compound  symmetry  case  functional  unit-cell edge length a [Å]  lattice constant b [Å]  unit-cell edge length c [Å]  ⟨d_NN⟩ (dopant site, 12-fold coordination) [Å]  ΔV_atom/V_atom [%]
Fe3Pd4Ni  C2/m  Al substituting for Fe (next to 4 Fe and 8 Pd), 1 in 12  r2SCAN  5.437  5.439  7.810  2.702  0.256